Calculations on FrBr₄ (space group P2₁/c, No. 14) with r²SCAN+rVV10 yield an E_form of -0.86 eV/atom.
With r²SCAN+U, we obtain for NiZn₂SbO₆ (space group P2₁/m, No. 11) an E_form of -1.42 eV/atom.
Calculations on FeMnI₆ (space group C2/m, No. 12) with r²SCAN+U+rVV10 yield an E_form of -0.36 eV/atom.
With r2SCAN, we obtain for Tl₂ZrAs₂O₈ (space group P3̄, No. 147) an E_form of -1.84 eV/atom.
Calculations on RbBrF6 (space group R-3) with r2SCAN yield an E_form of -1.58 eV/atom.
Calculations on Ta₃LiB₈ (space group P6/mmm, No. 191) with r2SCAN yield an E_form of -0.61 eV/atom.
Calculations on ZrCoAl (space group P-62m) with r2SCAN yield an E_form of -0.51 eV/atom.
Calculations on Al₅PtPdBa (space group Imm2, No. 44) with r2SCAN yield an E_form of -0.75 eV/atom.